Simulation summary

crystal  symmetry  theory  modulus of rigidity [GPa]  Young's modulus (Y) [GPa]  Poisson's ratio σ  mass density [g/cm^3]  hydrostatic bulk modulus [GPa]  universal anisotropy
MgTa2Pd9  I4/mmm  DFT (r2SCAN)  74.3  197  0.32  12.2  185  0.64
HoAuAl  Pnma  DFT (r2SCAN)  50.8  131  0.29  10.6  106  0.24